Computed values

formula, space group, theory, Sr 4d partial density of states at the Fermi level per eV per Sr atom, Y 4d partial density of states at the Fermi level per eV per Y atom, Pt 5d partial density of states at the Fermi level per eV per Pt atom, Ge 4s partial density of states at the Fermi level per eV per Ge atom, Ge 4p partial density of states at the Fermi level per eV per Ge atom
Pt₄YSr₂Ge₃, #115, r²SCAN, 0.33, 0.45, 0.26, 0.045, 0.39